RhSb (#62) / r2SCAN / density 10.01 g cm⁻³ / E_compound − E_competing phases -54 meV per atom / crystal binding energy relative to isolated atoms 4.52 eV atom⁻¹ / D(EF) 0.37 per eV per atom [expt.: density 10.27 g/cm³ (MnP type, bracketed value, consistent with X-ray cell)]
Sc3Ag (#74) / r2SCAN / density 4.53 g cm⁻³ / E_compound − E_competing phases 17 meV per atom / crystal binding energy relative to isolated atoms 3.86 eV atom⁻¹ / D(EF) 0.35 per eV per atom
hexagonal copper(II) selenide / r2SCAN+rVV10 / density 6.04 g cm⁻³ / crystal binding energy relative to isolated atoms 3.58 eV atom⁻¹ / D(EF) 0.284 per eV per atom [expt.: density 5.99 g/cm³ (298 K), cohesive energy 603 kJ/mol, or 3.12 eV per atom (heats of formation)]
PtMoS4 (#132) / r2SCAN+rVV10 / density 4.57 g cm⁻³ / E_compound − E_competing phases 284 meV per atom / crystal binding energy relative to isolated atoms 4.51 eV atom⁻¹
KCo3Ru4O12 (Im-3) / r2SCAN / density 6.60 g cm⁻³ / E_compound − E_competing phases 53 meV per atom / crystal binding energy relative to isolated atoms 4.96 eV atom⁻¹ / D(EF) 0.19 per eV per atom
ordered Ga1.5Al0.5O3 (#12) / r2SCAN / density 5.42 g cm⁻³ / E_compound − E_competing phases 5 meV per atom / crystal binding energy relative to isolated atoms 5.30 eV atom⁻¹
Mg3SiPN5 (P21/c) / r2SCAN+rVV10 / density 3.14 g cm⁻³ / E_compound − E_competing phases 15 meV per atom / crystal binding energy relative to isolated atoms 5.04 eV atom⁻¹
Pt5Cd4In8 (#38) / r2SCAN / density 10.10 g cm⁻³ / E_compound − E_competing phases 46 meV per atom / crystal binding energy relative to isolated atoms 3.50 eV atom⁻¹ / D(EF) 0.37 per eV per atom
Ag4RuO5 (#13) / r2SCAN / density 7.25 g cm⁻³ / E_compound − E_competing phases 27 meV per atom / crystal binding energy relative to isolated atoms 3.65 eV atom⁻¹
YCu3O6 (Ia-3) / r2SCAN / density 5.46 g cm⁻³ / E_compound − E_competing phases 242 meV per atom / crystal binding energy relative to isolated atoms 4.54 eV atom⁻¹
AgCuFe2Se4 (#82) / r2SCAN / density 5.53 g cm⁻³ / E_compound − E_competing phases 26 meV per atom / crystal binding energy relative to isolated atoms 3.61 eV atom⁻¹
Cu3V2O6 (#12) / r2SCAN+U / density 5.54 g cm⁻³ / D(EF) 0.252 per eV per atom